Simulation summary

## gas-phase protolysis Hf(N(CH3)2)3Cp + N2H4 → Hf(N(CH3)2)3(NH2NH) + CpH
ωB97M-V//ωB97X-D3(BJ) results
remark: this method missed its lab check on transition metals' reaction enthalpies
Δ_rH(298 K): 55.3 kJ/mol
Gibbs free energy change for the reaction at 100 °C and 1 bar: 44.6 kJ/mol
Gibbs free energy change for the reaction at 200 °C and 1 bar: 41.9 kJ/mol
Gibbs free energy change for the reaction at 300 °C and 1 bar: 39.3 kJ/mol
Gibbs free energy change for the reaction at 400 °C and 1 bar: 36.7 kJ/mol

## the gas-phase silylation NiCl2 + SiH2Cl2 → Ni(SiHCl2)Cl + HCl
CCSD(T)//ωB97X-D3(BJ) results
remark: not checked against measurements; a large T1 diagnostic; an atom bridges the metal and another atom in the product
Δ_rH(298 K): 58.1 kJ/mol